DFT results

Calculations on CaCm2S4 in I-42d with DFT-r2SCAN yield a net magnetic moment of 0.00 μB per formula unit.

Calculations on FrAg2Br3 in Cmcm with r²SCAN+rVV10 shifted to the HSE06 gap yield a refractive index n_a at 589 nm of 1.96, a refractive index at 589 nm for light polarized along b of 1.97 and a refractive index along the c axis at 589 nm of 1.96.

Calculations on La2Pd4Ga3Sb in P-4m2 with DFT-r2SCAN yield a Sb 5p orbital occupancy per atom of 3.3 and an occupied Sb 5p band centre relative to E_F of -3.69 eV.

Calculations on Sr12Au6N in R-3 with DFT-r2SCAN yield a bare plasma frequency ω_pl of 1.79 eV, an RMS Fermi velocity of 2.81 ×10⁵ m/s, a product of resistivity and mean free path of 45.9 ×10⁻¹⁶ Ω m², an ω_p,min of 1.64 eV, a largest intraband plasma frequency of 2.05 eV and a figure of merit ρλ along the optimal transport axis of 36.2 ×10⁻¹⁶ Ω m².

With DFT-r2SCAN, we obtain for SrLaY2S4 in P2/m an unscreened plasma energy of the conduction electrons of 4.62 eV, a smallest principal value of unscreened ħω_p of 4.41 eV, a lowest-energy plasmon of 2.60 eV, a width of the transparency window above the plasmon of 0.00 eV, a plasmonic figure of merit −ε′/ε″ at 633 nm of 1.3 and a solar absorptance of an opaque sample of 37 %.

Calculations on ZnAlB in P3m1 with DFT-r2SCAN yield an interband contribution to ε_2 at 3 eV of 15 and an interband contribution to ε_2 at 5 eV of 2.9.

With DFT-r2SCAN, we obtain for TaMnRuAl in F-43m a K_0 of 216 GPa.

Calculations on Tm2ZnS4 in Pnma with DFT-r2SCAN yield a Pugh's ductility index (B/G) of 2.25, a longitudinal sound velocity of 4.67 km s⁻¹, a shear-wave speed c_s of 2.46 km s⁻¹, an average sound speed v_avg of 2.75 km s⁻¹, a Debye temperature of 288 K and a minimum lattice thermal conductivity of 0.66 W m-1 K-1.

With DFT-r2SCAN, we obtain for Sb3O4F in P2/c a Sb–O nearest-neighbor distance of 1.96 Å and a Sb–F nearest-neighbor distance of 2.34 Å.

With DFT-r2SCAN, we obtain for Mg3Cu2AgIn3 in P-62m a magnitude of the Cu quadrupole coupling constant of 1.12 MHz, a highest-frequency Cu NQR line of 0.558 MHz, a principal component of the electric field gradient at the silver site of 3.98 ×10²¹ V/m², an asymmetry parameter of the electric field gradient at Ag of 0.00, a principal component of the electric field gradient at the indium site of 5.86 ×10²¹ V/m² and an asymmetry parameter of the electric field gradient at In of 0.39.

With DFT-r2SCAN, we obtain for Y2MnB6 in Pbam an avg. Bader vol. (Y) of 12.5 Å3, an avg. Bader vol. (Mn) of 10.7 Å3 and an avg. Bader vol. (B) of 9.8 Å3.

With DFT-r2SCAN, we obtain for tetragonal praseodymium vanadate in I4_1/amd a single-crystal elastic constant C11 of 223 GPa, a single-crystal elastic constant C12 of 37.4 GPa, a single-crystal elastic constant C13 of 79.3 GPa, a single-crystal elastic constant C33 of 303 GPa, a single-crystal elastic constant C44 of 39.6 GPa and a single-crystal elastic constant C66 of 8.4 GPa.

With DFT-r2SCAN, we obtain for Pd6AuTe in Fm-3m a L* of 81, a CIELAB a* of 1, a CIELAB yellow-blue coordinate b* of 3 and a chroma C* of 3.

Calculations on Tb3Cu4Sn4 in Immm with DFT-r2SCAN yield a bare plasma frequency ω_pl of 3.16 eV, an RMS Fermi velocity of 6.47 ×10⁵ m/s, a product of resistivity and mean free path of 33.7 ×10⁻¹⁶ Ω m², an ω_p,min of 2.49 eV, a largest intraband plasma frequency of 3.82 eV and a figure of merit ρλ along the optimal transport axis of 24.3 ×10⁻¹⁶ Ω m².

Calculations on Ba2SrPt4Sn3 in P-4m2 with DFT-r2SCAN yield a density of states at the Fermi energy including spin-orbit interaction of 0.53 per eV per atom.

With DFT-r2SCAN, we obtain for Ca3Pd4Sn2 in C2/m a K_0 of 68 GPa.

Calculations on CdCo2Se4 in Fd-3m with DFT-r2SCAN yield a mean atomic volume of 19.9 A^3/atom.

Calculations on Cs2RbNbBr8 in P2/m with DFT-HSE06 yield a calculated minimum direct band gap of 1.16 eV and a calculated E_g^SOC of 1.07 eV.

With r²SCAN+rVV10, we obtain for CsKSn2Sb2 in P3m1 a magnitude of the K quadrupole coupling constant of 0.822 MHz and a highest-frequency K NQR line of 0.411 MHz.

With DFT-r2SCAN, we obtain for CsLiAmO3 in Cmcm a spontaneous magnetization of 0.57 T and a DOS spin polarization at E_F of 100 %.

With r²SCAN+rVV10, we obtain for LaAcTh2As4 in P2/m an interband contribution to ε_2 at 3 eV of 7.4 and an interband contribution to ε_2 at 5 eV of 8.4.

Calculations on FeCo4Ni8 in C2/m with DFT-r2SCAN yield a ΔE_f of -0.02 eV per atom.

Calculations on Tl3Ce2VSe6 in C2/m with r²SCAN+rVV10 yield a density of states at the Fermi energy including spin-orbit interaction of 1.05 per eV per atom.

As measured, Mn0.5Cr0.5O2 (alloy, orthorhombically distorted rutile, CaCl2 type, Pnnm) has a saturation moment per atom of 0.107 μB. Calculations on MnCrO4 (manganese(II) chromate) in P2/c with r²SCAN+U yield a magnetic moment of 0.83 μB per atom.

With DFT-r2SCAN, we obtain for HfPdAl in P-62m a ΔE_f of -0.77 eV per atom.

Calculations on La2NiIrGe4 in Amm2 with DFT-r2SCAN yield a width of the hyperbolic region of 0.00 eV and a mean ε2 over 800–2500 nm (interband only, no Drude term) of 27.

With r²SCAN+rVV10, we obtain for CaCeAs2 in R-3m a Ce 5d orbital occupancy per atom of 2.3, a Ce 4f orbital occupancy per atom of 1.0, a normalized first moment of the occupied Ce 4f projected density of states about the VBM of -0.50 eV, an As 4s orbital occupancy per atom of 1.6, a normalized first moment of the occupied As 4s projected density of states about the VBM of -9.33 eV and an As 4p orbital occupancy per atom of 4.1.

Calculations on Ti3NbAl3 in P6_3/m with DFT-r2SCAN (remark: metallic, and in good metals electrons carry most of the heat) yield a Pugh's ductility index (B/G) of 1.80, a longitudinal sound velocity of 7.02 km s⁻¹, a shear-wave speed c_s of 3.97 km s⁻¹, an average sound speed v_avg of 4.42 km s⁻¹, a Debye temperature of 518 K and a minimum lattice thermal conductivity of 1.3 W m-1 K-1.

Calculations on TiTaSe4 in P2/m with r²SCAN+rVV10 yield a single-crystal elastic constant C44 of 14.8 GPa, a single-crystal elastic constant C55 of 14.4 GPa, a single-crystal elastic constant C66 of 55.1 GPa, a single-crystal elastic constant C15 of -4.7 GPa, a single-crystal elastic constant C25 of 5.0 GPa and a single-crystal elastic constant C35 of -0.1 GPa.

Calculations on EuPt4In in F-43m with DFT-r2SCAN yield a spontaneous magnetization of 0.70 T and a DOS spin polarization at E_F of 52 %.

With DFT-r2SCAN, we obtain for ErZrSb in I4/mmm an Er 5d orbital occupancy per atom of 2.2, an occupied Er 5d band centre relative to E_F of -1.99 eV, a Zr 4d orbital occupancy per atom of 3.2, an occupied Zr 4d band centre relative to E_F of -1.47 eV, a Sb 5s orbital occupancy per atom of 1.4 and an occupied Sb 5s band centre relative to E_F of -10.05 eV.

Calculations on Tl2NiInF6 in Fm-3m with r²SCAN+U yield a m(Ni) of 1.66 Bohr magnetons and a m(In) of -0.16 Bohr magnetons.